With HSE06, we obtain for LiMgPtSb in F4̄3m, #216 a formation energy from the elements of -0.7 eV/atom.
With HSE06, we obtain for WPt₂Co in Cmcm, #63 a net spin moment of 0.7 μ_B/atom.
Calculations on InBiS₂ in C2/m, #12 with r2SCAN-L (remark: doubtful: it includes the strain energy of another functional's geometry) yield a formation energy from the elements of -0.5 eV/atom.
Calculations on PtCu₂Al₄ in C2/m, #12 with MS0 yield a theoretical E_gap of 0.0 eV.
With r2SCAN, we obtain for tantalum disilicide (TaSi₂) in C2/m, #12 a near-Fermi-level density of states (DOS, window half-width ≈ 0.2 eV) of 0.514 states/eV per atom.
With r2SCAN, we obtain for RhPd4Zn5 in P4/mmm a formation energy from the elements of -0.6 eV/atom.
With OFR2, we obtain for Ga₅NPAs₃ in P1, #1 (P1 order with 45% unlike pairs) (remark: doubtful: it includes the strain energy of another functional's geometry) a ΔE relative to the Cm ordered structure (42% unlike pairs) of 1.892 meV/atom.
With PBEsol, we obtain for NaCaLuH₆ in P6̄, #174 (+1.6% biaxial strain in the (11-20) plane, other dimensions held) (remark: doubtful) a hole conductivity effective mass (directional harmonic mean) of 1.240 m_e.